Simulation summary

At the r2SCAN+rVV10 level, Rb₄SnBr₆ (space group R3̄c) shows a band centre from the valence band top (filled shells, Br 4p) of -2.03 eV.
At the r2SCAN level, Ni₅Al (space group C2/m) shows a plasma frequency of 5.01 eV, a rms Fermi velocity of 3.54 ×10⁵ m/s, a resistivity times mean free path of 8.89 ×10⁻¹⁶ Ω m², a lowest plasma frequency of 4.74 eV, a highest plasma frequency of 5.33 eV and a resistivity times mean free path along best axis of 8.41 ×10⁻¹⁶ Ω m².
At the r2SCAN level, La₃MgSn₁₂ (space group P4/mmm) shows a plasma frequency of 5.43 eV, a rms Fermi velocity of 7.50 ×10⁵ m/s, a resistivity times mean free path of 13.6 ×10⁻¹⁶ Ω m², a lowest plasma frequency of 5.41 eV, a highest plasma frequency of 5.44 eV and a resistivity times mean free path along best axis of 13.6 ×10⁻¹⁶ Ω m².
According to r2SCAN, ScPd₄In (space group C2/m) has a plasma frequency of 4.62 eV, a rms Fermi velocity of 6.24 ×10⁵ m/s, a resistivity times mean free path of 15.0 ×10⁻¹⁶ Ω m², a lowest plasma frequency of 4.32 eV, a highest plasma frequency of 5.10 eV and a resistivity times mean free path along best axis of 12.3 ×10⁻¹⁶ Ω m².
At the r2SCAN+rVV10 level, Ba3CuAg (space group C2/m) shows a net moment of 0.05 μB/atom.
At the r2SCAN level, the 193Ir nuclear gamma resonance (NGR) spectrum of Mg₈Rh₂Ir (space group C2/m) shows an isomer shift against Ir metal (Ir) of 0.25 mm/s.
According to r2SCAN, Ce(SH)2Cl (space group P21/m) has an electron density of states mass of 43 m_e, an effective density of conduction states at 300 K of 7e+21 per cm³, a distance to the next conduction band of its spin of 0.00 eV, a hole density of states mass of 39 m_e, an effective density of valence states at 300 K of 6.2e+21 per cm³ and a distance to the next valence band of its spin of 0.00 eV.
According to r2SCAN, AcPtGeO6 (space group P312) has a sizes of spin moments (with spin-orbit coupling, Pt) of 0.28 μB and a net spin moment (with spin-orbit coupling) of 0.88 μB per formula unit.
At the r2SCAN level, CaBiCuS₃ (space group P2₁/m) shows a band centre from the valence band top (filled shells, S 3p) of -3.39 eV.
At the r2SCAN level, Y₂CuZn (space group P4/mmm) shows a shear modulus of 35.1 GPa, a Young's modulus of 90.2 GPa, a Poisson ratio of 0.28, a density of 5.87 g/cm³, a hydrostatic bulk modulus of 69.3 GPa and a universal anisotropy index of 0.16.
At the r2SCAN+rVV10 level, ordered CsSn₀.₂₅Ge₀.₇₅Cl₃ (space group Im3̄m) shows a distance to the next valence band of 2.23 eV.
According to r2SCAN+rVV10, Cs₂RbUBr₈ (space group P2/m) has a site moments (U) of 1.23 μB.